First-principles data

| crystal | space group | theory | electron effective mass [m0] |
|---|---|---|---|
| Cd₂Mg₃ZnS₆ | P1 | DFT-PBEsol | 0.20 |
| BeCd₃O₄ | I4̄2m | r2SCAN+D3(BJ) | 0.17 |